| compound | space group | system | method | remark | result |
|---|---|---|---|---|---|
| Si(001)/SiO₂/HfO₂ stack | - | Si atom (bonded to 3 O at 1.61 to 1.62 Å and 1 Si at 2.35 Å; bonded to the added O; 0.1 Å into the Si from the Si/SiO2 interface at the channel's upper face) at interstitial O (charge 0; 1.4 Å into the amorphous SiO2 from the Si/SiO2 interface at the channel's upper face) in a stack | HSE06 | one small model of the interface; atoms move off their sites | intrinsic-atomic-orbital (IAO) charge of Si (ground state) 1.48 e |
| silicon (Si) | - | Ag_Si | DD-RSH-CAM | unreliable, as a larger cell changes the relaxation energy greatly | relaxation energy (electron capture at charge +1) 0.16 eV |
| α-cristobalite SiO2(101) with 4.9 single silanols per nm² | - | band of the O-H stretch of weakly hydrogen-bonded OH bonded to Si (the higher in wavenumber of 2 such; one mode per cell) at the reacting site after the step Zn-O-H* + HfCl4 → Zn-O-HfCl3* + HCl (earlier: ZnMe2 binds at O-H and loses Me as CH4, then H2O replaces the grafted group's Me with OH, releasing CH4), 1.6 nm² cell | PBEsol | such values missed their lab check in r2SCAN+rVV10; the product may have lower forms | harmonic wavenumber 3633 cm-1 |
| H_i in a-In-Ga-Zn-O (In:Ga:Zn = 5:1:6) | - | number of atoms: 162, sample index: 3, Fermi level: CBM, reference: ½H₂ | r2SCAN | a learned potential made the glass; the activation energy is too high, to judge by measurements | lowest formation energy plus long-range migration barrier (charge +1) -0.30 eV |
| atomic H adsorbate on the Si termination of NbSi₂(101̄2) after preadsorption of CH₃O to a surface density of 7.8 per nm² | - | slab area 1.53 × 10⁻¹⁴ cm² per cell | optB88-vdW//rev-vdW-DF2 | the same calculation in rev-vdW-DF2 missed its lab check on clean surfaces; the surface itself rearranges | formation energy (against H2(g)) -0.11 eV; change in adsorption energy from the clean surface (positive if weaker) 0.31 eV |
| an N vacancy near the interface of amorphous Al2O3 on amorphous Si3N4 | - | 1.2 Å into the amorphous Si3N4 from interface 2, at a site bonded to 3 Si | HSE06 | one site in one model; a metastable level; the defect moves or rebonds away from this site; this method missed its lab check; includes rebonding | vertical level above valence band of amorphous Si3N4 (charge 0 to +1) 0.87 eV; relaxation energy after the vertical transition (charge 0 to +1) 1.59 eV; mass-weighted displacement ΔQ between the charge states (+1/0) 2.7 amu^½ Å |
| zinc blende ZnS | - | Cu_Zn, μ_tot(q = 0) = 1 μB, μ_tot(q = -1) = 0 μB | HISS | from an extrapolated curve; such barriers missed their lab check, and real ones can be far lower | classical capture barrier from the configuration-coordinate curves (hole capture at charge -1) 0.87 eV |
| tantalum-doped TiO₂ in the anatase (I41/amd) structure (Ta on 3.12% of Ti sites, 9.1×10²⁰ Ta atoms per cm³) | - | periodic charge-neutral doping, pristine r2SCAN lattice constants, SOC not included | r2SCAN | not checked against measurements | Fermi level above the conduction band edge (undoped host with as many electrons in rigid bands) 0.317 eV; density of states at the Fermi level (undoped host with as many electrons in rigid bands) 5.3e+21 per eV per cm³ |
| a-InZnO (In:Zn = 1:5) | - | O atom (neighbours Zn at 1.89 Å (which has 4 O), Zn at 1.95 Å (4 O), Zn at 1.97 Å (4 O), Zn at 2.07 Å (4 O); 3.86 Å from the defect) at an O vacancy (charge 0; the missing O was bonded to 2 In and 2 Zn; nearest metals In at 1.5 Å, Zn at 2.0 Å, In at 2.5 Å, Zn at 2.5 Å and Zn at 3.3 Å), broadening of 1 eV, energy axis shifted so the ZnO peak matches experiment | r2SCAN with half a core hole | such values missed their lab check; a learned potential made the glass; includes a lasting rearrangement of the glass | onset of the O K-edge absorption (where the cross-section reaches 0.25 Mb) 531.75 eV; centroid of the O K-edge absorption (over 528 to 548 eV) 538.86 eV; peak energy of the O K-edge absorption (1st of 3 peaks) 538.1 eV; peak energy of the O K-edge absorption (2nd of 3 peaks) 541.5 eV; peak energy of the O K-edge absorption (3rd of 3 peaks) 546.0 eV |
| the reaction MoI4* → MoI3* + I* on Si-terminated Mo3Si(110) precovered with 3.7 N(CH3)2 per nm² | - | 1.35 nm² cell | rev-vdW-DF2 | this method missed its lab check on clean surfaces' barriers; the layer rearranges into a higher form than its reference, and a lower one may exist; the barrier may be too high, as the path starts above the reactants' lowest state; the search may have missed a lower arrangement of the layer | activation barrier from the adsorbed reactant 1.14 eV |
| freestanding (010)-oriented Hf₀.₅Zr₀.₅O₂ thin film 6 cation layers thick, cut from the ferroelectric orthorhombic Pca2_1 phase | - | polar axis along c, alternating Hf and Zr planes, 3 H₂O adsorbed per 27 Å² surface cell on each side | r2SCAN+rVV10 | the same calculation in HSE06 missed its lab check; some molecules are loosely bound and turn easily; sensitive to the arrangement of H; the k-mesh can miss a band edge | ionisation energy (from the bulk band edge, face with the higher vacuum level) 6.41 eV; ionisation energy (from the bulk band edge, face with the lower vacuum level) 6.35 eV |
| hafnium orthosilicate (HfSiO₄) | I4₁/amd, no. 141 | Ti_Hf–Al_Si pair, charge 0, spin 1/2, about Cs symmetry, nucleus: Ti with 8 O at 1.93 to 2.31 Å, part of the defect, 2.12 Å from the atom with the most spin | DD-PBE0 on HSE06 geometries | not checked against measurements | quadrupole coupling eQVzz/h of ⁴⁷Ti 24.9 MHz |
| bare Mo(110) | - | band of the rock of CH3 bonded to Mo and Si (mixed with the rock of CH3 bonded to Si; the highest in wavenumber of 3 such; one mode per cell) at the reacting site after the step SiMe3(NMe2) → SiMe3* + NMe2*, 1.1 nm² cell | PBEsol | not checked against measurements; the product may have lower forms | infrared intensity (per cell, field normal to the surface) 20 km/mol |
| zinc blende Si₀.₅Ge₀.₅ | - | Nb_Si, an ordered alloy, charge 0, spin 1/2, about D2d symmetry, nucleus: Nb with 4 Ge at 2.54 Å, part of the defect and with the most spin | r2SCAN on HSE06 geometries | transition-metal guests' couplings missed their lab check; much of the isotropic part may be the PAW potential's error; the PAW potential put a test molecule's isotropic part far off; the orbital term is left out, and may be large; in a test radical the isotropic part was over 25% off the all-electron value | isotropic ⁹³Nb hyperfine coupling a -12.5 MHz |
| Al(dmap)Cl2 adsorbed on Al/Cu-terminated η2-CuAl(001) (axes b < c < a) | - | dmap: 1-dimethylamino-2-propoxide | rev-vdW-DF2 | - | C-O bond length within the adsorbate 1.44 Å; Al-N bond length within the adsorbate 2.09 Å; longest C-N bond length within the adsorbate 1.49 Å; longest Al-Cl bond length within the adsorbate 2.44 Å |
| a-InGaO (In:Ga = 1:5) | - | O atom (bonded to 3 Ga; 2.23 Å from the defect) at interstitial H (charge -1; as a hydroxyl; nearest metals Ga at 2.5 Å, In at 2.7 Å, Ga at 2.7 Å, Ga at 2.9 Å and Ga at 2.9 Å) | r2SCAN | such values missed their lab check; a learned potential made the glass; metals trap two of the electrons, and in HSE06 such forms are almost never as stable as charge +1 | quadrupole coupling C_Q of ¹⁷O 4.27 MHz; field-gradient asymmetry η 0.47 |